Simulation summary

We ran PET-OMat-S (machine-learned potential) on the neutral indium vacancy (VIn) (site 4 of 4) in In4GaAl3N8 (Pm, No. 6) (32-site supercell, all Δμ = 0 relative to the elemental phases) and found that its formation energy is 5.80 eV.

When palladium on the ruthenium site (PdRu) (site 2 of 3) in Ru5NiAl6 (P4/mmm, No. 123) (1/20 substitution) is calculated with r2SCAN meta-GGA, the lattice constant a is 2.980 Å, the c is 17.65 Å, the average distance from the impurity site to the 8 nearest atoms is 2.630 Å and the change in cell volume per atom is 0.152 %.

When ordered Mn2Ga0.5Al2.5 (100) (C2/m, No. 12) (film thickness 11.8 Å) is calculated with r2SCAN+rVV10, the net spin moment is 1.29 Bohr magnetons per atom.

When Ba3MgAg2 (P4/mmm) is calculated with SevenNet-l3i5 (machine-learned potential), the B_0 is 20 GPa.

When a film, in (100) orientation, of SrPtAuSn2 (film thickness ~9 Å, plane indexed on the ordered lattice, Pb replacing the outermost Sn atoms) is calculated with WC (remark: doubtful), the average DOS within approximately ±0.2 eV of the Fermi level is 0.484 states/eV per atom.

We ran r2SCAN meta-GGA on a neutral tin-on-selenium antisite (SnSe) in Sc4SnC2Se (P-6m2, No. 187) (periodic cell with 32 atoms) and found that its average DOS within approximately ±0.4 eV of the Fermi level is 0.268 states/eV per atom.

When the neutral sulfur vacancy (VS) in AgAuS (P21/m, No. 11) (36-site supercell, all Δμ = 0 relative to the elemental phases) is calculated with MS1 (remark: doubtful: it includes the strain energy of another functional's geometry), the formation energy is 1.93 eV.

We ran rMS-RPBEl on TaPd2Cu (P4/mmm, No. 123) (remark: doubtful: it includes the strain energy of another functional's geometry) and found that its E_f is -0.28 eV/atom.

We ran HSE03 on a film, in (110) orientation, of HgTl (roughly 11 Å in thickness, outermost Hg sites occupied by Zn) and found that its work function Φ is 3.75 eV.

We ran DFT (PBEsol) on TiAuTl (F-43m, No. 216) and found that its longitudinal wave velocity of the polycrystalline aggregate is 3.681 km s⁻¹, its v_t (polycrystal) is 1.734 km s⁻¹ and its elastic Debye temperature θ_D is 210.6 K.

We ran SevenNet-0+D3(BJ) (machine-learned potential) on S substituting for O (4-fold site) in orthorhombic LaScO3 (Pnma) (1 in 24) and found that its energy of substitution is 3.46 eV.

When the (100) surface of MgAl2GeN4 (I-42m) (4.5 Å film) is calculated with DFT-LDA (remark: doubtful: it includes the strain energy of another functional's geometry), the E_surf is 3.69 J m⁻².